Computed values

2H-niobium diselenide [P6₃/mmc], P on the Se site, 1 in 16
functional: r2SCAN+D3(BJ)
substitution energy: 1.1 eV

Zn₃S₂Se(110) surface [Cmc2₁], 3.8 Å film
functional: DFT (r2SCAN)
calculated smallest direct gap: 3.543 eV